Q: What does DFT-r2SCAN give for the (001) surface of Zr3NiGe3 in C2/m (no spin)?
A: The work function is 3.85 eV.

Q: What does DFT-r2SCAN give for the Mo3N2 (01-12) surface in R-3m?
A: The work function is 4.33 eV.